Calculated properties

monoclinic hafnium dioxide, F substitutional on O next to a Ca substitutional on Hf, charge 0, spin 1/2, on the O site with 3 Hf at a mean 2.08 Å, about C1 symmetry, nucleus: Hf with 7 O at 2.04 to 2.26 Å, 4.01 Å from the atom with the most spin | r²SCAN on HSE06 geometries (remark: this charge is never the stable one; the isotropic part lacks core polarization) | isotropic ¹⁷⁷Hf hyperfine coupling a 5.93 MHz | axial ¹⁷⁷Hf hyperfine coupling b (A∥ = a + 2b) 3.64 MHz